First-principles data

| Formula | Space group | Case | Theory | Result |
|---|---|---|---|---|
| Nb2 S8 Sn1 Ti1 | P-1 | +3% uniaxial deformation along [001], cell otherwise fixed | rVV10 | density of states within about 0.4 eV of the Fermi level 0.416 states/eV per atom; energy relative to the unstrained cell 6.649 meV/atom; uniaxial stress, positive in tension 3.288 GPa |
| La6InAgZn4 | I4/mmm | +2.4% uniaxial strain along [001] | DFT-HSE06 | density of states within about 0.4 eV of the Fermi level 0.809 states/eV per atom |
| L12 Ni3Sn | Pm-3m | - | DFT-PBEsol | density of states within about 0.4 eV of the Fermi level 0.845 states/eV per atom; shear modulus (Hill average) 88.58 GPa; Young's modulus (Hill average) 229.9 GPa; elastic constant C11 275.5 GPa; elastic constant C12 146.5 GPa; elastic constant C44 109.5 GPa |
| Mo1 Nb3 S8 | R3m | +3% biaxial strain parallel to (0001) | SOGGA11 | density of states within about 0.4 eV of the Fermi level 0.703 states/eV per atom |
| Bi2 Ga3 In1 P2 | Amm2 | - | DFT-HSE06 | density of states within about 0.4 eV of the Fermi level 0.044 states/eV per atom |
| Al1 Bi1 Te2 | C2/c | - | DFT-HSE06 | density of states within about 0.4 eV of the Fermi level 0.252 states/eV per atom |
| Rh10 Sc1 Zr1 | C2/m | - | optB88-vdW | density of states within about 0.4 eV of the Fermi level 1.151 states/eV per atom |
| Ge2 S3 Sn1 Te1 | Cm | - | DFT (LDA) | density of states within about 0.4 eV of the Fermi level 0.334 states/eV per atom |
| Bi1 In2 Sb3 Te2 | P1 | - | DFT (LDA) | density of states within about 0.4 eV of the Fermi level 0.344 states/eV per atom |
| La3MnN | P4/mmm | - | DFT-r2SCAN | density of states within about 0.4 eV of the Fermi level 0.829 states/eV per atom; spin polarisation near the Fermi level -11.60 %; largest spin moment on one atom 4.475 μB |
| Sn2Te3 | C2/m | - | rev-vdW-DF2 | density of states within about 0.4 eV of the Fermi level 0.477 states/eV per atom |
| S1 Si1 Y2 | C2/m | - | rSCAN | density of states within about 0.4 eV of the Fermi level 0.206 states/eV per atom |
| MgZrRh | P4/nmm | - | DFT-r2SCAN | density of states within about 0.4 eV of the Fermi level 0.574 states/eV per atom |
| Al2 Co5 Fe1 V4 | I4/mmm | - | DFT-r2SCAN | density of states within about 0.4 eV of the Fermi level 0.641 states/eV per atom; spin polarisation near the Fermi level 74.52 %; highest zone-centre vibration of the computed cell 351.9 cm⁻¹; largest spin moment on one atom 1.523 μB; energy of mixing from V2Fe3Al and V2Co3Al in the P4/mmm structure 10.94 meV/atom |
| Bi1 Ni2 P1 Te2 | Pm | - | optB88-vdW | density of states within about 0.4 eV of the Fermi level 0.483 states/eV per atom |
| Ba3FeBi2O9 | P-3m1 | +2.25% shear strain between [11-20] and [1-100] | DFT-r2SCAN | density of states within about 0.4 eV of the Fermi level 0.083 states/eV per atom; spin polarisation near the Fermi level -21.62 %; largest spin moment on one atom 3.859 μB; energy relative to the unstrained cell 1.726 meV/atom; shear stress 1.648 GPa |
| Hf5 Mg2 Zn2 Zr3 | Imm2 | - | vdW-DF2 | density of states within about 0.4 eV of the Fermi level 0.925 states/eV per atom; energy of mixing from MgZr4Zn and MgHf4Zn in the P4/mmm structure 3.825 meV/atom |
| Co3 Ru2 | C2/m | - | PBEsol+SOC | density of states within about 0.4 eV of the Fermi level 1.292 states/eV per atom; largest spin moment on one atom 1.673 μB; largest orbital moment on one atom, in size 0.074 μB |
| Se2 Zr3 | I4/mmm | - | rVV10 | density of states within about 0.4 eV of the Fermi level 0.587 states/eV per atom |
| Cr3PtN | Pm-3m | - | DFT (LDA) | density of states within about 0.4 eV of the Fermi level 1.266 states/eV per atom |
| MgCu2Zn3 | Cmmm | - | HSEsol | density of states within about 0.4 eV of the Fermi level 0.238 states/eV per atom |
| In3 Pb2 Sb3 Sn1 | R3 | - | DFT-HSE06 | density of states within about 0.4 eV of the Fermi level 0.341 states/eV per atom; shear modulus (Hill average) 17.47 GPa; Young's modulus (Hill average) 44.18 GPa; highest zone-centre vibration of the computed cell 129.7 cm⁻¹; energy of mixing from InSnSb and InPbSb in the P3m1 structure 4.166 meV/atom; Poisson's ratio (Hill average) 0.264 |
| Mn2 Pb1 | P6_3/mmc | - | DFT-r2SCAN | density of states within about 0.4 eV of the Fermi level 0.738 states/eV per atom; spin polarisation near the Fermi level -60.50 %; largest spin moment on one atom 4.034 μB |
| In7N3As3Sb | Imm2 | - | rev-vdW-DF2 | density of states within about 0.4 eV of the Fermi level 0.167 states/eV per atom |